| compound | space group | case | method | remark | result |
|---|---|---|---|---|---|
| ZnInGaO4 | R3m | Sn atom occupying an In lattice site, ordered approximant, net defect charge +1 e, 1×10²⁶ defects/m³, e-ph scattering omitted | r2SCAN + T-matrix and Boltzmann transport | this method missed its lab check on dopants that give free carriers; the real, disordered material conducts heat much less well | average mass-only phonon-defect scattering rate at 0.5 THz 1.8e-05 ns⁻¹; average mass-only phonon-defect scattering rate at 1 THz 0.00028 ns⁻¹; average mass-only phonon-defect scattering rate at 1.5 THz 0.0017 ns⁻¹; average mass-only phonon-defect scattering rate at 2 THz 0.0057 ns⁻¹; average mass-only phonon-defect scattering rate at 3 THz 0.47 ns⁻¹; average mass-only phonon-defect scattering rate at 4 THz 0.14 ns⁻¹ |
| C | Fd-3m | substitutional Ni atom, charge state -1, 3 unpaired electrons, free-carrier scattering neglected, defect concentration 1 × 10²⁰ cm⁻³ | HSE06 (partly with r2SCAN force constants) + T-matrix and Boltzmann transport | the same calculation in r2SCAN missed its lab check on dopants that give free carriers; leaves out scattering by the defect's spin or reorientation; from a small supercell, whose images affect the defect strongly | average mass-only phonon-defect scattering rate at 4 THz 0.77 ns⁻¹; average mass-only phonon-defect scattering rate at 6 THz 5.8 ns⁻¹; average mass-only phonon-defect scattering rate at 8 THz 37 ns⁻¹; average mass-only phonon-defect scattering rate at 12 THz 370 ns⁻¹; average mass-only phonon-defect scattering rate at 16 THz 91 ns⁻¹; average mass-only phonon-defect scattering rate at 24 THz 74 ns⁻¹ |
| cubic GaSb | - | P atom occupying a Ga lattice site, uncharged defects, concentration 1×10^20 cm^-3 | r2SCAN + T-matrix and Boltzmann transport | this method missed its lab check; rough, as its electronic state depends on the k-points | average mass-only phonon-defect scattering rate at 0.5 THz 0.0057 ns⁻¹; average mass-only phonon-defect scattering rate at 1 THz 0.12 ns⁻¹; average mass-only phonon-defect scattering rate at 1.5 THz 1.6 ns⁻¹; average mass-only phonon-defect scattering rate at 2 THz 7.7 ns⁻¹; average mass-only phonon-defect scattering rate at 3 THz 1.1 ns⁻¹ |
| Si-I | - | substitutional Mn atom, neutral defect with 3 unpaired electrons, concentration 1 × 10²⁰ cm⁻³ | HSE06 (partly with r2SCAN force constants) + T-matrix and Boltzmann transport | the same calculation in r2SCAN missed its lab check; leaves out scattering by the defect's spin or reorientation; rough, as its electronic state depends on the k-points | average mass-only phonon-defect scattering rate at 1 THz 0.025 ns⁻¹; average mass-only phonon-defect scattering rate at 1.5 THz 0.14 ns⁻¹; average mass-only phonon-defect scattering rate at 2 THz 0.56 ns⁻¹; average mass-only phonon-defect scattering rate at 3 THz 7.3 ns⁻¹; average mass-only phonon-defect scattering rate at 4 THz 39 ns⁻¹; average mass-only phonon-defect scattering rate at 6 THz 23 ns⁻¹ |
| B3 AlP | - | W atom occupying an Al lattice site, charge state +1, 2 unpaired electrons, free-carrier scattering neglected, defect concentration 1 × 10²⁰ cm⁻³ | PBEsol (partly with r2SCAN force constants) + T-matrix and Boltzmann transport | the same calculation in r2SCAN missed its lab check on dopants that give free carriers; leaves out scattering by the defect's spin or reorientation | average mass-only phonon-defect scattering rate at 1 THz 2.3 ns⁻¹; average mass-only phonon-defect scattering rate at 1.5 THz 31 ns⁻¹; average mass-only phonon-defect scattering rate at 2 THz 450 ns⁻¹; average mass-only phonon-defect scattering rate at 3 THz 69 ns⁻¹; average mass-only phonon-defect scattering rate at 4 THz 48 ns⁻¹; average mass-only phonon-defect scattering rate at 6 THz 46 ns⁻¹ |
| monoclinic HfO2 | - | C atom occupying an O lattice site, O_3c site, defect charge -2, N_def = 1×10²⁰ cm⁻³, scattering by carriers omitted | HSE06 (partly with r2SCAN force constants) + T-matrix and Boltzmann transport | the same calculation in r2SCAN missed its lab check on dopants that give free carriers; the host's anharmonic force constants fit less well than usual | average mass-only phonon-defect scattering rate at 1.5 THz 0.00057 ns⁻¹; average mass-only phonon-defect scattering rate at 2 THz 0.0017 ns⁻¹; average mass-only phonon-defect scattering rate at 3 THz 0.0084 ns⁻¹; average mass-only phonon-defect scattering rate at 4 THz 0.054 ns⁻¹; average mass-only phonon-defect scattering rate at 6 THz 0.97 ns⁻¹; average mass-only phonon-defect scattering rate at 8 THz 14 ns⁻¹ |
| bixbyite In2O3 | - | Cl atom occupying an O lattice site, q = +1, n_def = 1 × 10²⁰ cm⁻³, no scattering by free carriers | r2SCAN + T-matrix and Boltzmann transport | this method missed its lab check on dopants that give free carriers | average mass-only phonon-defect scattering rate at 0.5 THz 0.00044 ns⁻¹; average mass-only phonon-defect scattering rate at 1 THz 0.0069 ns⁻¹; average mass-only phonon-defect scattering rate at 1.5 THz 0.035 ns⁻¹; average mass-only phonon-defect scattering rate at 2 THz 0.11 ns⁻¹; average mass-only phonon-defect scattering rate at 3 THz 0.42 ns⁻¹; average mass-only phonon-defect scattering rate at 4 THz 0.56 ns⁻¹ |
| alpha-BeO | - | Ga atom occupying a Be lattice site, q = +1, n_def = 1 × 10²⁰ cm⁻³, no scattering by free carriers | r2SCAN + T-matrix and Boltzmann transport | this method missed its lab check on dopants that give free carriers | average mass-only phonon-defect scattering rate at 3 THz 3.8 ns⁻¹; average mass-only phonon-defect scattering rate at 4 THz 22 ns⁻¹; average mass-only phonon-defect scattering rate at 6 THz 390 ns⁻¹; average mass-only phonon-defect scattering rate at 8 THz 100 ns⁻¹; average mass-only phonon-defect scattering rate at 12 THz 51 ns⁻¹; average mass-only phonon-defect scattering rate at 16 THz 64 ns⁻¹ |
| zinc-blende BP | F-43m | Sb on B's site, neutral, 1e20 defects/cm³ | HSE06 (partly with r2SCAN force constants) + T-matrix and Boltzmann transport | the same calculation in r2SCAN missed its lab check; rough, as its electronic state depends on the k-points | average mass-only phonon-defect scattering rate at 1.5 THz 0.53 ns⁻¹; average mass-only phonon-defect scattering rate at 2 THz 2.0 ns⁻¹; average mass-only phonon-defect scattering rate at 3 THz 21 ns⁻¹; average mass-only phonon-defect scattering rate at 4 THz 290 ns⁻¹; average mass-only phonon-defect scattering rate at 6 THz 120 ns⁻¹; average mass-only phonon-defect scattering rate at 8 THz 76 ns⁻¹ |
| zinc-blende GaP | - | Na atom occupying a Ga lattice site, q = -2, n_def = 1 × 10²⁰ cm⁻³, no scattering by free carriers | HSE06 (partly with r2SCAN force constants) + T-matrix and Boltzmann transport | the same calculation in r2SCAN missed its lab check on dopants that give free carriers | average mass-only phonon-defect scattering rate at 0.5 THz 0.0039 ns⁻¹; average mass-only phonon-defect scattering rate at 1 THz 0.065 ns⁻¹; average mass-only phonon-defect scattering rate at 1.5 THz 0.36 ns⁻¹; average mass-only phonon-defect scattering rate at 2 THz 1.3 ns⁻¹; average mass-only phonon-defect scattering rate at 3 THz 12 ns⁻¹ |
| MgO | Fm-3m | Pb atom occupying a Mg lattice site, uncharged defects, concentration 1×10^20 cm^-3 | r2SCAN + T-matrix and Boltzmann transport | this method missed its lab check | average mass-only phonon-defect scattering rate at 2 THz 15 ns⁻¹; average mass-only phonon-defect scattering rate at 3 THz 680 ns⁻¹; average mass-only phonon-defect scattering rate at 4 THz 150 ns⁻¹; average mass-only phonon-defect scattering rate at 6 THz 45 ns⁻¹; average mass-only phonon-defect scattering rate at 8 THz 27 ns⁻¹; average mass-only phonon-defect scattering rate at 12 THz 22 ns⁻¹ |
| zinc-blende BAs | - | Co atom occupying a B lattice site, charge state -1, 3 unpaired electrons, free-carrier scattering neglected, defect concentration 1 × 10²⁰ cm⁻³ | HSE06 (partly with r2SCAN force constants) + T-matrix and Boltzmann transport | the same calculation in r2SCAN missed its lab check on dopants that give free carriers; leaves out scattering by the defect's spin or reorientation; from a small supercell, whose images affect the defect strongly | average mass-only phonon-defect scattering rate at 1.5 THz 0.098 ns⁻¹; average mass-only phonon-defect scattering rate at 2 THz 0.35 ns⁻¹; average mass-only phonon-defect scattering rate at 3 THz 2.7 ns⁻¹; average mass-only phonon-defect scattering rate at 4 THz 19 ns⁻¹; average mass-only phonon-defect scattering rate at 6 THz 19 ns⁻¹; average mass-only phonon-defect scattering rate at 8 THz 8.5 ns⁻¹ |
| 4H-SiC | P63mc | Ir on C's site, 4H polytype, quasi-cubic (k) C site, charge +1, no free-carrier scattering, 1e20 defects/cm³ | HSE06 (partly with r2SCAN force constants) + T-matrix and Boltzmann transport | the same calculation in r2SCAN missed its lab check on dopants that give free carriers; from a small supercell, whose images affect the defect strongly | average mass-only phonon-defect scattering rate at 2 THz 4.9 ns⁻¹; average mass-only phonon-defect scattering rate at 3 THz 64 ns⁻¹; average mass-only phonon-defect scattering rate at 4 THz 800 ns⁻¹; average mass-only phonon-defect scattering rate at 6 THz 140 ns⁻¹; average mass-only phonon-defect scattering rate at 8 THz 63 ns⁻¹; average mass-only phonon-defect scattering rate at 12 THz 80 ns⁻¹ |
| alpha-Al2O3 | - | Ni atom occupying an Al lattice site, q = +1, n_def = 1 × 10²⁰ cm⁻³, no scattering by free carriers | r2SCAN + T-matrix and Boltzmann transport | this method missed its lab check on dopants that give free carriers | average mass-only phonon-defect scattering rate at 2 THz 0.11 ns⁻¹; average mass-only phonon-defect scattering rate at 3 THz 0.68 ns⁻¹; average mass-only phonon-defect scattering rate at 4 THz 3.0 ns⁻¹; average mass-only phonon-defect scattering rate at 6 THz 52 ns⁻¹; average mass-only phonon-defect scattering rate at 8 THz 78 ns⁻¹; average mass-only phonon-defect scattering rate at 12 THz 35 ns⁻¹ |
| beta-Si3N4 | P63/m | S on N's site, 2c (on the threefold axis) N site, charge +1, no free-carrier scattering, 1e20 defects/cm³ | HSE06 (partly with r2SCAN force constants) + T-matrix and Boltzmann transport | the same calculation in r2SCAN missed its lab check on dopants that give free carriers; this method makes the pure crystal's conductivity far too high | average mass-only phonon-defect scattering rate at 2 THz 0.055 ns⁻¹; average mass-only phonon-defect scattering rate at 3 THz 0.40 ns⁻¹; average mass-only phonon-defect scattering rate at 4 THz 0.91 ns⁻¹; average mass-only phonon-defect scattering rate at 6 THz 11 ns⁻¹; average mass-only phonon-defect scattering rate at 8 THz 44 ns⁻¹; average mass-only phonon-defect scattering rate at 12 THz 26 ns⁻¹ |
| w-AlN | - | Na atom occupying an Al lattice site, q = -2, n_def = 1 × 10²⁰ cm⁻³, no scattering by free carriers | HSE06 (partly with r2SCAN force constants) + T-matrix and Boltzmann transport | the same calculation in r2SCAN missed its lab check on dopants that give free carriers | average mass-only phonon-defect scattering rate at 2 THz 0.0025 ns⁻¹; average mass-only phonon-defect scattering rate at 3 THz 0.013 ns⁻¹; average mass-only phonon-defect scattering rate at 4 THz 0.043 ns⁻¹; average mass-only phonon-defect scattering rate at 6 THz 0.28 ns⁻¹; average mass-only phonon-defect scattering rate at 8 THz 2.0 ns⁻¹; average mass-only phonon-defect scattering rate at 12 THz 4.2 ns⁻¹ |
| zinc-blende GeSi | - | Sn atom occupying a Si lattice site, modeled as ordered, uncharged defects at 1E20/cm³ | PBEsol (partly with r2SCAN force constants) + T-matrix and Boltzmann transport | the same calculation in r2SCAN missed its lab check; the real, disordered material conducts heat much less well | average mass-only phonon-defect scattering rate at 0.5 THz 0.020 ns⁻¹; average mass-only phonon-defect scattering rate at 1 THz 0.40 ns⁻¹; average mass-only phonon-defect scattering rate at 1.5 THz 3.6 ns⁻¹; average mass-only phonon-defect scattering rate at 2 THz 47 ns⁻¹; average mass-only phonon-defect scattering rate at 3 THz 28 ns⁻¹; average mass-only phonon-defect scattering rate at 4 THz 23 ns⁻¹ |
| rutile SnO2 | - | C atom occupying a Sn lattice site, neutral, off-site C, vacancy–interstitial-like, defect concentration 1×10²⁰ cm⁻³ | PBEsol (partly with r2SCAN force constants) + T-matrix and Boltzmann transport | the same calculation in r2SCAN missed its lab check | average mass-only phonon-defect scattering rate at 1.5 THz 0.66 ns⁻¹; average mass-only phonon-defect scattering rate at 2 THz 2.1 ns⁻¹; average mass-only phonon-defect scattering rate at 3 THz 12 ns⁻¹; average mass-only phonon-defect scattering rate at 4 THz 37 ns⁻¹; average mass-only phonon-defect scattering rate at 6 THz 52 ns⁻¹; average mass-only phonon-defect scattering rate at 8 THz 60 ns⁻¹ |
| wurtzite ZnO | P63mc | N on O's site, charge -1, no free-carrier scattering, 1e20 defects/cm³ | r2SCAN + T-matrix and Boltzmann transport | this method missed its lab check on dopants that give free carriers; the longest shear waves are probably too slow | average mass-only phonon-defect scattering rate at 0.5 THz 1.1e-05 ns⁻¹; average mass-only phonon-defect scattering rate at 1 THz 0.00016 ns⁻¹ |
| hexagonal GaN | - | Fe atom occupying a Ga lattice site, neutral defect with 5 unpaired electrons, concentration 1 × 10²⁰ cm⁻³ | PBEsol (partly with r2SCAN force constants) + T-matrix and Boltzmann transport | the same calculation in r2SCAN missed its lab check; leaves out scattering by the defect's spin or reorientation | average mass-only phonon-defect scattering rate at 1 THz 0.0019 ns⁻¹; average mass-only phonon-defect scattering rate at 1.5 THz 0.0099 ns⁻¹; average mass-only phonon-defect scattering rate at 2 THz 0.033 ns⁻¹; average mass-only phonon-defect scattering rate at 3 THz 0.20 ns⁻¹; average mass-only phonon-defect scattering rate at 4 THz 1.0 ns⁻¹; average mass-only phonon-defect scattering rate at 6 THz 6.2 ns⁻¹ |
| zinc-blende GaAs | F-43m | Mo on Ga's site, charge +1, 2 unpaired electrons, no free-carrier scattering, 1e20 defects/cm³ | r2SCAN + T-matrix and Boltzmann transport | this method missed its lab check on dopants that give free carriers; leaves out scattering by the defect's spin or reorientation | average mass-only phonon-defect scattering rate at 0.5 THz 0.0016 ns⁻¹; average mass-only phonon-defect scattering rate at 1 THz 0.034 ns⁻¹; average mass-only phonon-defect scattering rate at 1.5 THz 0.32 ns⁻¹; average mass-only phonon-defect scattering rate at 2 THz 3.1 ns⁻¹; average mass-only phonon-defect scattering rate at 3 THz 4.2 ns⁻¹; average mass-only phonon-defect scattering rate at 4 THz 0.79 ns⁻¹ |
| zinc-blende BN | - | Ge atom occupying a B lattice site, q = +1, n_def = 1 × 10²⁰ cm⁻³, no scattering by free carriers | r2SCAN + T-matrix and Boltzmann transport | this method missed its lab check on dopants that give free carriers | average mass-only phonon-defect scattering rate at 3 THz 0.69 ns⁻¹; average mass-only phonon-defect scattering rate at 4 THz 2.8 ns⁻¹; average mass-only phonon-defect scattering rate at 6 THz 35 ns⁻¹; average mass-only phonon-defect scattering rate at 8 THz 450 ns⁻¹; average mass-only phonon-defect scattering rate at 12 THz 100 ns⁻¹; average mass-only phonon-defect scattering rate at 16 THz 64 ns⁻¹ |
| β-Ga2O3 | C2/m | In on Ga's site, octahedral Ga site, neutral, 1e20 defects/cm³ | HSE06 (partly with r2SCAN force constants) + T-matrix and Boltzmann transport | the same calculation in r2SCAN missed its lab check; the longest shear waves are probably too slow | average mass-only phonon-defect scattering rate at 1 THz 0.035 ns⁻¹ |
| zinc-blende InAs | - | B atom occupying an In lattice site, uncharged defects, concentration 1×10^20 cm^-3 | PBEsol (partly with r2SCAN force constants) + T-matrix and Boltzmann transport | the same calculation in r2SCAN missed its lab check; the host's gap nearly or wholly closes in this functional | average mass-only phonon-defect scattering rate at 0.5 THz 0.058 ns⁻¹; average mass-only phonon-defect scattering rate at 1 THz 1.3 ns⁻¹; average mass-only phonon-defect scattering rate at 1.5 THz 15 ns⁻¹; average mass-only phonon-defect scattering rate at 2 THz 40 ns⁻¹ |